DFT results

Formula & Case & Theory & Remark & Result \\
\hline
amorphous HfO2 with 6.7 OH per nm² & reaction O-H* + Hf(NEtMe)4 → O-Hf(NEtMe)3* + HNEtMe (Hf(NEtMe)4 = tetrakis(ethylmethylamido)hafnium) at a full inhibitor layer of acetic acid (bound by AcOH + OH* → C2H3O2* + H2O; 6.7 per nm²), less one molecule per cell,, 1.19 nm² cell, gas at 10 Pa & transition-state theory on r2SCAN+rVV10 & not checked against measurements; a surface atom is drawn up, over an unknown barrier; crowded by its periodic images; from a constrained structure, not a true saddle; one patch of a glass that a learned potential made; the separated products may be too high; the true top may be higher; with estimated vibrations & log10 of the net rate per site in s⁻¹, ignoring competing reactions (150 °C) -7.8; log10 of the net rate per site in s⁻¹, ignoring competing reactions (250 °C) -7.7; log10 of the net rate per site in s⁻¹, ignoring competing reactions (350 °C) -7.6 \\
ZrO$_{2}$:Ti (Pca2₁, Ti on 6.25% of cation sites) & clamped to the polar phase's (111) plane at +2% biaxial strain, in its own lowest orientation, one quasi-random Zr30Ti2O64 cell & r2SCAN+rVV10 & - & effective coordination number of Ti 5.4; mean bond length of Ti 1.978 Å; effective coordination number of Zr 6.5; mean bond length of Zr 2.146 Å; effective coordination number of O 3.2; mean bond length of O 2.133 Å \\